DFT results

Task: estimate the SCAN+rVV10 result for Pd7Al (I4/mmm) (+0.8% biaxial strain in the (001) plane).
Answer: D(E) averaged from about 0.2 eV below to about 0.2 eV above E_F 1.069 states/eV per atom

Task: estimate the WC result for SrP (Fm-3m, no. 225).
Answer: D(E) averaged from about 0.2 eV below to about 0.2 eV above E_F 1.423 states/eV per atom, average Fermi velocity 3.508 10⁵ m/s and energy relative to the C2/m phase 198.7 meV per atom

Task: estimate the PBEsol+SOC result for CrPt6Tl (P4/mmm, no. 123).
Answer: D(E) averaged from about 0.2 eV below to about 0.2 eV above E_F 1.038 states/eV per atom, largest local spin magnetic moment μ_spin 2.389 μ_B and maximum on-site orbital magnetic moment (absolute value) 0.143 μ_B

Task: estimate the r²SCAN+SOC result for IrCu5 (P4/mmm, no. 123).
Answer: D(E) averaged from about 0.2 eV below to about 0.2 eV above E_F 0.524 states/eV per atom

Q: What does DFT (LDA) give for ThSi2-type YSi2 (I41/amd) (+1% biaxial strain in the (110) plane, other dimensions held)?
A: The D(E) averaged from about 0.2 eV below to about 0.2 eV above E_F is 0.389 states/eV per atom, the energy relative to the unstrained structure is 2.503 meV per atom and the average in-plane stress (tensile positive) is 2.219 GPa.

Q: What does DFT (r2SCAN) give for Cu2HgGeSe3Te (Cm) (+2.4% uniaxial strain along [010])?
A: The D(E) averaged from about 0.2 eV below to about 0.2 eV above E_F is 0.062 states/eV per atom, the energy relative to the unstrained structure is 2.513 meV per atom and the stress along the uniaxial loading direction (positive for tension) is 1.430 GPa.

Task: estimate the GFN1-xTB (tight binding) result for TiMo2S2Se4 (P3m1, no. 156) (remark: doubtful: it relaxed to a cell whose proportions differ from the given one's by over 8%).
Answer: D(E) averaged from about 0.2 eV below to about 0.2 eV above E_F 0.541 states/eV per atom

Q: What does DFT (PBEsol) give for Fe2Ni3Cu (P4/mmm) (+1.5% biaxial strain in the (110) plane, other dimensions held)?
A: The D(E) averaged from about 0.2 eV below to about 0.2 eV above E_F is 0.756 states/eV per atom, the degree of spin polarisation around E_F is -44.87 %, the largest local spin magnetic moment μ_spin is 2.573 μ_B, the energy relative to the unstrained structure is 6.243 meV per atom and the average in-plane stress (tensile positive) is 6.078 GPa.

Task: estimate the DFT (PBEsol) result for AgZn5Ga4 (R-3m, no. 166).
Answer: D(E) averaged from about 0.2 eV below to about 0.2 eV above E_F 0.281 states/eV per atom, Voigt–Reuss–Hill shear modulus 29.41 GPa, Hill-averaged Young's modulus 78.34 GPa, C11 95.69 GPa, C12 59.53 GPa and C13 62.35 GPa

Task: estimate the r²SCAN+rVV10 result for Mo3Co4Sn2 (P-3m1, no. 164) (+3.38% shear strain between [1-100] and [0001]).
Answer: D(E) averaged from about 0.2 eV below to about 0.2 eV above E_F 0.569 states/eV per atom, degree of spin polarisation around E_F 26.47 % and largest local spin magnetic moment μ_spin 1.674 μ_B

Task: estimate the DFT (PBEsol) result for Nb2Mo5 (C2/m).
Answer: D(E) averaged from about 0.2 eV below to about 0.2 eV above E_F 0.516 states/eV per atom

Experiment gives Fe0.5Co0.5 (alloy) an ordered moment of 2.9 μB (for Fe, neutron diffraction).
Task: estimate the TASK result for CoFe (P-3m1, no. 164) (remark: not the ground state).
Answer: D(E) averaged from about 0.2 eV below to about 0.2 eV above E_F 0.850 states/eV per atom, average Fermi velocity 3.049 10⁵ m/s, degree of spin polarisation around E_F -72.77 % and largest local spin magnetic moment μ_spin 2.870 μ_B

Q: What does rev-vdW-DF2+SOC give for TaCr2 (Fd-3m)?
A: The D(E) averaged from about 0.2 eV below to about 0.2 eV above E_F is 1.074 states/eV per atom.

Task: estimate the r²SCAN+D3(BJ) result for In3Al2As5 (R-3m, no. 166).
Answer: D(E) averaged from about 0.2 eV below to about 0.2 eV above E_F 0.489 states/eV per atom

Q: What does LDA (VWN) give for VCuGa2 (P4/mmm, no. 123)?
A: The D(E) averaged from about 0.2 eV below to about 0.2 eV above E_F is 0.365 states/eV per atom and the average Fermi velocity is 4.042 10⁵ m/s.

Q: What does DFT (PBEsol) give for Ir2CuAl4 (R-3m, no. 166) (+1.5% biaxial strain in the (0001) plane)?
A: The D(E) averaged from about 0.2 eV below to about 0.2 eV above E_F is 0.244 states/eV per atom, the energy relative to the unstrained structure is 7.058 meV per atom and the average in-plane stress (tensile positive) is 5.179 GPa.

Task: estimate the OFR2 result for V2CrSi6 (C222, no. 21).
Answer: D(E) averaged from about 0.2 eV below to about 0.2 eV above E_F 0.567 states/eV per atom

Q: What does r²SCAN+D3(BJ) give for HfZrVS6 (R3, no. 146)?
A: The D(E) averaged from about 0.2 eV below to about 0.2 eV above E_F is 0.521 states/eV per atom, the degree of spin polarisation around E_F is 97.74 % and the largest local spin magnetic moment μ_spin is 1.218 μ_B.

Q: What does DFT (r2SCAN) give for NbMoPt6 (P4/mmm, no. 123) (-0.5% biaxial strain in the (001) plane)?
A: The D(E) averaged from about 0.2 eV below to about 0.2 eV above E_F is 0.685 states/eV per atom, the degree of spin polarisation around E_F is 71.40 % and the largest local spin magnetic moment μ_spin is 1.897 μ_B.

Q: What does DFT (r2SCAN) give for In2Al3N3P2 (R3m, no. 160) (-1.5% uniaxial strain along [0001])?
A: The D(E) averaged from about 0.2 eV below to about 0.2 eV above E_F is 0.061 states/eV per atom, the energy relative to the unstrained structure is 2.784 meV per atom and the stress along the uniaxial loading direction (positive for tension) is -3.633 GPa.

Task: estimate the DFT (PBEsol) result for Fe2IrRh3Pt3 (Cm, no. 8) (+1.5% biaxial strain in the (010) plane) (remark: not the ground state).
Answer: D(E) averaged from about 0.2 eV below to about 0.2 eV above E_F 1.265 states/eV per atom, degree of spin polarisation around E_F 5.06 %, largest local spin magnetic moment μ_spin 2.934 μ_B, energy relative to the unstrained structure 6.494 meV per atom and average in-plane stress (tensile positive) 4.749 GPa

Q: What does hybrid DFT (HSE06) give for YPdAl5 (P4/mmm, no. 123) (-0.5% uniaxial strain along [100])?
A: The D(E) averaged from about 0.2 eV below to about 0.2 eV above E_F is 0.268 states/eV per atom, the energy relative to the unstrained structure is 0.278 meV per atom and the stress along the uniaxial loading direction (positive for tension) is -1.005 GPa.

Task: estimate the DFT (PBEsol) result for SnTe (Pm-3m) (at 8 GPa).
Answer: D(E) averaged from about 0.2 eV below to about 0.2 eV above E_F 0.599 states/eV per atom and average Fermi velocity 10.18 10⁵ m/s

Q: What does DFT (PBEsol) give for NbO (Pm-3m, no. 221) (+1.5% uniaxial strain along [111])?
A: The D(E) averaged from about 0.2 eV below to about 0.2 eV above E_F is 0.384 states/eV per atom, the energy relative to the unstrained structure is 2.455 meV per atom and the stress along the uniaxial loading direction (positive for tension) is 4.415 GPa.

Q: What does mBEEF give for Bi3Se4 (R-3m, no. 166) (-2% biaxial strain in the (0001) plane)?
A: The D(E) averaged from about 0.2 eV below to about 0.2 eV above E_F is 0.430 states/eV per atom.

Q: What does optB86b-vdW give for PtPd3P (C2/m)?
A: The D(E) averaged from about 0.2 eV below to about 0.2 eV above E_F is 0.445 states/eV per atom.

Task: estimate the optB88-vdW result for VAu2 (Immm, no. 71) (remark: not the ground state).
Answer: D(E) averaged from about 0.2 eV below to about 0.2 eV above E_F 1.080 states/eV per atom, average Fermi velocity 2.237 10⁵ m/s, degree of spin polarisation around E_F 69.16 % and largest local spin magnetic moment μ_spin 1.538 μ_B

Task: estimate the DFT (PBEsol) result for Nb2Cr4Mo3 (P-3m1).
Answer: D(E) averaged from about 0.2 eV below to about 0.2 eV above E_F 0.581 states/eV per atom

Q: What does DFT (PBEsol) give for Sc2InB2N5 (R3m, no. 160) (at 1.5 GPa)?
A: The D(E) averaged from about 0.2 eV below to about 0.2 eV above E_F is 0.416 states/eV per atom.

Q: What does DFT (r2SCAN) give for Ga2In2As3Sb (P3m1, no. 156)?
A: The D(E) averaged from about 0.2 eV below to about 0.2 eV above E_F is 0.022 states/eV per atom, the Voigt–Reuss–Hill shear modulus is 32.46 GPa, the Hill-averaged Young's modulus is 82.18 GPa, the C11 is 104.2 GPa, the C12 is 40.01 GPa and the C13 is 27.74 GPa.

Task: estimate the optB88-vdW result for HfInS2 (R-3m, no. 166).
Answer: D(E) averaged from about 0.2 eV below to about 0.2 eV above E_F 0.436 states/eV per atom, average Fermi velocity 5.847 10⁵ m/s, Voigt–Reuss–Hill shear modulus 11.57 GPa, Hill-averaged Young's modulus 31.57 GPa, C11 94.04 GPa and C12 30.47 GPa

Q: What does DFT (PBEsol) give for MoTiCSi (R3m, no. 160)?
A: The D(E) averaged from about 0.2 eV below to about 0.2 eV above E_F is 0.783 states/eV per atom and the average Fermi velocity is 3.536 10⁵ m/s.